Computed values

[HSE12s] BaLi₂SiSTeSe₂ in No. 8 (remark: doubtful: it includes the strain energy of another functional's geometry): enthalpy of mixing ΔH_mix from the Cm end members Li₂BaSiSSe₃ and Li₂BaSiSTe₃ = 6.641 meV/atom